Computed values

When an In atom (neighbours O at 2.02, 2.07, 2.10, 2.29 and 2.37 Å; nearest metal Zn at 2.78 Å; 2.72 Å from the defect) at an O vacancy with one H 3.6 Å away (charge 0; as H on metal; the missing O was bonded to 3 In; the metals nearest to the vacant site are In at 2.0 Å, In at 2.0 Å, In at 2.7 Å, In at 3.4 Å and In at 3.5 Å) in non-crystalline In-Zn oxide of metal composition In:Zn = 2:1 is calculated with LAK on r2SCAN geometries (remark: a learned potential made the glass; it may ionize in a larger cell; this form is never the stable one in HSE06), the net s spin on the atom (in its PAW sphere) is -0.003 electrons, the net p spin on the atom (in its PAW sphere) is 0.000 electrons and the net d spin on the atom (in its PAW sphere) is 0.005 electrons.
We ran HSE06 on r2SCAN geometries on a Ga atom (neighbours O at 1.80, 1.81 and 1.94 Å; nearest metal Zn at 2.89 Å; 1.78 Å from the defect) with the most spin in its sphere at an O vacancy holding one H (charge 0; as H on metal; the missing O was bonded to 2 Ga and 1 Zn; nearest metals Ga at 1.7 Å, Ga at 1.8 Å, Zn at 2.0 Å, Zn at 3.8 Å and In at 3.8 Å) in amorphous InGaZnO4 (remark: a learned potential made the glass; it may ionize in a larger cell; this form is never the stable one in HSE06) and found that its net s spin on the atom (in its PAW sphere) is 0.114 electrons, its net p spin on the atom (in its PAW sphere) is 0.117 electrons and its net d spin on the atom (in its PAW sphere) is 0.009 electrons.
We ran HSE06 on r2SCAN geometries on a Ga atom (neighbours O at 1.81, 1.87, 1.88 and 1.89 Å; nearest metal Ga at 2.95 Å; 4.23 Å from the defect) at an O vacancy holding one H (charge 0; as H on metal; the missing O was bonded to 3 Ga; nearest metals Ga at 1.8 Å, Ga at 2.1 Å, Ga at 2.1 Å, In at 3.2 Å and Ga at 3.4 Å) in non-crystalline In-Ga oxide of metal composition In:Ga = 1:5 (remark: a learned potential made the glass; it may ionize in a larger cell; this form is never the stable one in HSE06) and found that its net s spin on the atom (in its PAW sphere) is 0.004 electrons, its net p spin on the atom (in its PAW sphere) is 0.003 electrons and its net d spin on the atom (in its PAW sphere) is 0.000 electrons.
When an O atom (neighbours Ga at 1.85 Å (which has 4 O), Ga at 1.86 Å (3 O), Zn at 1.99 Å (5 O); 2.97 Å from the defect) at an O vacancy holding one H (charge 0; as H on metal; the missing O was bonded to 1 Ga and 2 Zn; nearest metals Zn at 1.7 Å, Ga at 1.8 Å, Zn at 2.1 Å, Zn at 3.1 Å and Zn at 3.2 Å) in amorphous In-Ga-Zn oxide (In:Ga:Zn = 1:1:4) is calculated with r2SCAN (remark: a learned potential made the glass; it may ionize in a larger cell; this form is never the stable one in HSE06), the net s spin on the atom (in its PAW sphere) is 0.006 electrons and the net p spin on the atom (in its PAW sphere) is 0.038 electrons.
We ran HSE06 on r2SCAN geometries on a Ga atom (neighbours O at 1.83, 1.85 and 1.86 Å; nearest metal Zn at 2.70 Å; 1.56 Å from the defect) with the most spin in its sphere at an O vacancy with one H 3.4 Å away (charge 0; as H on metal; the missing O was bonded to 1 Ga and 3 Zn; the metals nearest to the vacant site are Ga at 1.6 Å, Zn at 1.9 Å, Zn at 2.4 Å, Zn at 2.5 Å and Zn at 3.3 Å) in non-crystalline Ga-Zn oxide of metal composition Ga:Zn = 1:5 (remark: a learned potential made the glass; the structure isn't a minimum in HSE06; this form is never the stable one in HSE06) and found that its net s spin on the atom (in its PAW sphere) is 0.070 electrons, its net p spin on the atom (in its PAW sphere) is 0.110 electrons and its net d spin on the atom (in its PAW sphere) is 0.013 electrons.
We ran HSE06 on r2SCAN geometries on an In atom (neighbours O at 2.00, 2.08, 2.09, 2.15 and 2.59 Å; nearest metal Zn at 3.06 Å; 3.72 Å from the defect) at an O vacancy (charge +1; the missing O was bonded to 3 In; nearest metals In at 2.2 Å, In at 2.3 Å, In at 2.8 Å, Zn at 3.6 Å and In at 3.7 Å) in amorphous In-Ga-Zn oxide (In:Ga:Zn = 10:1:1) (remark: a learned potential made the glass; it may ionize in a larger cell; this form is never the stable one in HSE06) and found that its net s spin on the atom (in its PAW sphere) is 0.003 electrons, its net p spin on the atom (in its PAW sphere) is -0.001 electrons and its net d spin on the atom (in its PAW sphere) is 0.000 electrons.
When an O atom (neighbours Ga at 1.87 Å (which has 3 O), Zn at 1.88 Å (3 O), Zn at 2.10 Å (4 O), Zn at 2.23 Å (4 O); 4.03 Å from the defect) at an O vacancy holding one H (charge 0; as H on metal; the missing O was bonded to 2 Ga and 2 Zn; nearest metals Zn at 2.0 Å, Zn at 2.1 Å, Ga at 2.1 Å, Ga at 2.3 Å and Zn at 3.1 Å) in amorphous In-Ga-Zn oxide (In:Ga:Zn = 1:3:6) is calculated with HSE06 on r2SCAN geometries (remark: a learned potential made the glass; this form is never the stable one in HSE06), the net s spin on the atom (in its PAW sphere) is 0.005 electrons and the net p spin on the atom (in its PAW sphere) is 0.061 electrons.
We ran HSE06 on r2SCAN geometries on an In atom (neighbours O at 2.11, 2.13, 2.16, 2.23, 2.24 and 2.27 Å; nearest metal Ga at 3.03 Å; 5.25 Å from the defect) at an O vacancy (charge +1; the missing O was bonded to 2 Ga and 1 Zn; nearest metals Ga at 1.7 Å, Ga at 2.5 Å, Zn at 2.6 Å, Ga at 2.9 Å and Ga at 3.5 Å) in In-Ga-Zn oxide (amorphous, 1:4:1 metal atomic ratio) (remark: a learned potential made the glass; it may ionize in a larger cell; this form is never the stable one in HSE06) and found that its net s spin on the atom (in its PAW sphere) is 0.003 electrons, its net p spin on the atom (in its PAW sphere) is 0.001 electrons and its net d spin on the atom (in its PAW sphere) is 0.000 electrons.
We ran r2SCAN on an In atom (neighbours O at 2.13, 2.13, 2.14, 2.28 and 2.31 Å; nearest metal Zn at 2.97 Å; 2.2 Å from the defect) at an O vacancy with one H 2.0 Å away (charge 0; as H on metal; the missing O was bonded to 2 In and 2 Zn; the metals nearest to the vacant site are Zn at 1.9 Å, In at 2.0 Å, In at 2.2 Å, Zn at 3.0 Å and Zn at 3.3 Å) in non-crystalline In-Zn oxide of metal composition In:Zn = 1:2 (remark: a learned potential made the glass; it may ionize in a larger cell; this form is never the stable one in HSE06) and found that its net s spin on the atom (in its PAW sphere) is 0.019 electrons, its net p spin on the atom (in its PAW sphere) is 0.019 electrons and its net d spin on the atom (in its PAW sphere) is 0.007 electrons.
When a Zn atom (neighbours O at 1.92, 1.96 and 2.08 Å; nearest metal Zn at 2.64 Å; 1.59 Å from the defect) with the most spin in its sphere at an O vacancy with one H 3.5 Å away (charge 0; as H on metal; the missing O was bonded to 1 Ga and 3 Zn; the metals nearest to the vacant site are Zn at 1.6 Å, Zn at 2.0 Å, Zn at 2.0 Å, Zn at 2.2 Å and Zn at 3.2 Å) in amorphous In-Ga-Zn oxide (In:Ga:Zn = 2:1:3) is calculated with r2SCAN (remark: a learned potential made the glass; this form is never the stable one in HSE06), the net s spin on the atom (in its PAW sphere) is 0.067 electrons, the net p spin on the atom (in its PAW sphere) is 0.061 electrons and the net d spin on the atom (in its PAW sphere) is -0.003 electrons.
We ran r2SCAN on a Ga atom (neighbours O at 1.82, 1.83, 1.88 and 1.96 Å; nearest metal Zn at 2.86 Å; 4.6 Å from the defect) at an O vacancy (charge +1; the missing O was bonded to 3 Ga; nearest metals Ga at 1.5 Å, Ga at 1.7 Å, Ga at 3.0 Å, Ga at 3.2 Å and Ga at 3.6 Å) in non-crystalline Ga-Zn oxide of metal composition Ga:Zn = 5:1 (remark: a learned potential made the glass; this form is never the stable one in HSE06) and found that its net s spin on the atom (in its PAW sphere) is 0.002 electrons, its net p spin on the atom (in its PAW sphere) is 0.003 electrons and its net d spin on the atom (in its PAW sphere) is 0.002 electrons.
When an O atom (neighbours Ga at 1.85 Å (which has 4 O), Zn at 1.94 Å (4 O), Zn at 1.98 Å (4 O), Zn at 2.27 Å (3 O); 4.71 Å from the defect) at an O vacancy holding one H (charge 0; as H on metal; the missing O was bonded to 1 Ga and 3 Zn; nearest metals Zn at 1.9 Å, Zn at 2.1 Å, Ga at 2.1 Å, Zn at 3.0 Å and Ga at 3.3 Å) in amorphous Ga-Zn oxide (Ga:Zn = 1:1) is calculated with r2SCAN (remark: a learned potential made the glass; the structure isn't a minimum in HSE06; it may ionize in a larger cell; this form is never the stable one in HSE06), the net s spin on the atom (in its PAW sphere) is 0.012 electrons and the net p spin on the atom (in its PAW sphere) is 0.032 electrons.
When an H atom (neighbours In at 1.73 Å (which has 5 O), In at 2.03 Å (5 O), Ga at 2.16 Å (5 O); nearest O at 2.41 and 2.46 Å) at an O vacancy with one H 4.2 Å away (charge 0; as H on metal; the missing O was bonded to 2 In and 1 Ga; the metals nearest to the vacant site are Ga at 1.9 Å, Zn at 1.9 Å, Zn at 2.3 Å, In at 3.1 Å and Ga at 3.8 Å) in In-Ga-Zn oxide (amorphous, 1:3:2 metal atomic ratio) is calculated with r2SCAN (remark: a learned potential made the glass; this form is never the stable one in HSE06), the net s spin on the atom (in its PAW sphere) is 0.002 electrons.
When an O atom (neighbours Zn at 1.93 Å (which has 3 O), Zn at 2.01 Å (5 O), In at 2.03 Å (4 O); 2.36 Å from the defect) at an O vacancy with one H 3.3 Å away (charge 0; as H on metal; the missing O was bonded to 4 Zn; the metals nearest to the vacant site are In at 1.8 Å, Zn at 2.0 Å, Zn at 2.1 Å, In at 2.5 Å and Zn at 3.4 Å) in non-crystalline In-Zn oxide of metal composition In:Zn = 1:5 is calculated with LAK on r2SCAN geometries (remark: a learned potential made the glass; it may ionize in a larger cell; this form is never the stable one in HSE06), the net s spin on the atom (in its PAW sphere) is 0.002 electrons and the net p spin on the atom (in its PAW sphere) is 0.075 electrons.
We ran LAK on r2SCAN geometries on an In atom (neighbours O at 2.04, 2.06, 2.09 and 2.28 Å; nearest metal Zn at 3.19 Å; 1.94 Å from the defect) at an O vacancy with one H 2.3 Å away (charge 0; as H on metal; the missing O was bonded to 3 In; the metals nearest to the vacant site are In at 1.9 Å, In at 2.1 Å, In at 2.2 Å, In at 2.9 Å and In at 3.3 Å) in amorphous In-Zn oxide (In:Zn = 5:1) (remark: a learned potential made the glass; it may ionize in a larger cell; this form is never the stable one in HSE06) and found that its net s spin on the atom (in its PAW sphere) is 0.040 electrons, its net p spin on the atom (in its PAW sphere) is 0.037 electrons and its net d spin on the atom (in its PAW sphere) is 0.009 electrons.
We ran LAK on r2SCAN geometries on a Ga atom (neighbours O at 1.86, 1.88, 1.88 and 1.90 Å; nearest metal Ga at 2.89 Å; 4.12 Å from the defect) at an O vacancy with one H 2.1 Å away (charge 0; as H on metal; the missing O was bonded to 2 Ga; the metals nearest to the vacant site are Ga at 1.2 Å, Ga at 2.2 Å, Ga at 3.2 Å, Ga at 3.5 Å and Ga at 3.5 Å) in amorphous Ga2O3 (remark: a learned potential made the glass; this form is never the stable one in HSE06) and found that its net s spin on the atom (in its PAW sphere) is 0.005 electrons, its net p spin on the atom (in its PAW sphere) is 0.004 electrons and its net d spin on the atom (in its PAW sphere) is 0.000 electrons.